Computed values

* amorphous In-Ga-Zn-O (In:Ga:Zn = 2:3:1), O atom (bonded to 2 Ga and 1 Zn; 3.51 Å from the defect) at an O vacancy (charge 0; the missing O was bonded to 2 Ga and 1 Zn; nearest metals Ga at 1.5 Å, Zn at 1.8 Å, In at 2.5 Å, Ga at 3.0 Å and Zn at 3.2 Å): HSE06 on r2SCAN geometries (remark: such values missed their lab check; a learned potential made the glass) quadrupole coupling C_Q of ¹⁷O 6.22 MHz